DFT results

r2SCAN predicts that a sodium dopant on a cadmium site neighboring an indium dopant on a cadmium site in zinc blende CdTe (defect charge of 0) (remark: such values missed their lab check, which had only other elements) has an initial-state Te 3d BE shift vs. pristine bulk (one atom, 5.0 Å from defect center) of -0.55 eV, an initial-state Cd 3d core-level binding-energy shift relative to the perfect crystal, averaged over 2 atoms 6.1 Å from the defect center of 0.13 eV, an initial-state Cd 3d core-level binding-energy shift relative to the perfect crystal, averaged over 2 atoms 6.2 Å from the defect center of -0.14 eV and an initial-state Cd 3d BE shift vs. pristine bulk (one atom, 7.0 Å from defect center) of -0.15 eV.